DFT results

| Compound | Method | Remark | Reaction barrier measured from the adsorbed reactant [eV] | Transition-state energy relative to the gas-phase reactant [eV] |
|---|---|---|---|---|
| CH$_3$CCH* dissociation to CH$_3$CC* + H* at the (0001) surface of ruthenium | optB88-vdW//rev-vdW-DF2 | the same calculation in rev-vdW-DF2 missed its lab check | 0.68 | -2.23 |